Calculated properties

- alpha-quartz SiO2 in P3221, Ge on Si's site next to interstitial Na, net spin 0 μB at charge +1 and 1 μB at charge 0, in a metastable form at charge +1: DD-r²SCAN (remark: one charge is never the lowest (negative U); one vibration describes it poorly; such values missed their lab check) dimensionless Huang–Rhys coupling constant S for the defect relaxing in charge state +1 from its charge 0 geometry 130, effective mode energy in charge state +1, one-dimensional +1/0 configuration coordinate 22 meV, effective mode energy in charge state 0, one-dimensional +1/0 configuration coordinate 28 meV, emission bandwidth at 0 K for hole capture by a center of charge 0 0.67 eV